Crystal & Case & Theory & Remark & Quadrupole coupling eQVzz/h of ¹⁷O [MHz] & Field-gradient asymmetry η \\
\hline
m-hafnium oxide & La at the Hf position neighboring Ta at the Hf position, charge -1, spin 1/2, about C1 symmetry, nucleus: O with 3 Hf at 2.07 to 2.34 Å, 1 Ta at 2.25 Å and 1 O at 2.38 Å, 2.25 Å from the atom with the most spin & hybrid DFT (HSE06) & the sign means little, as η is near 1 & 1.40 & 0.92 \\